the tungsten indium oxide WInO<sub>4</sub> in P-3m1 was studied in HSE06, where its heat of formation equals -1.86 eV atom⁻¹.
the Mg-Au compound MgAu<sub>8</sub> in I4/mmm was studied in r2SCAN, where its heat of formation equals -0.19 eV atom⁻¹.
Within PBEsol, Hf3MoC3N in Amm2 is found to have a heat of formation of -1.02 eV atom⁻¹.
Within r2SCAN, the Pu-Ga compound PuGa in I4/mmm is found to have a heat of formation of -0.56 eV atom⁻¹.
the Cr-Sn compound Cr<sub>7</sub>Sn in Pm-3 was studied in LDA, where its heat of formation equals 0.20 eV atom⁻¹.
Within r2SCAN-L, the Fe-Co-Pt-Ni compound Fe<sub>2</sub>Co<sub>3</sub>Pt<sub>2</sub>Ni in Pmm2 (remark: doubtful: it includes the strain energy of another functional's geometry) is found to have a heat of formation of -0.08 eV atom⁻¹.
the Ti-Nb-Au-Ag compound TiNbAu<sub>8</sub>Ag<sub>2</sub> in P4/mmm was studied in PBEsol, where its heat of formation equals -0.15 eV atom⁻¹.
Within SevenNet-l3i5 (machine-learned potential), the Co-Ni-Pt-Al compound Co<sub>2</sub>Ni<sub>2</sub>PtAl<sub>5</sub> in P2/m is found to have a heat of formation of -0.72 eV atom⁻¹.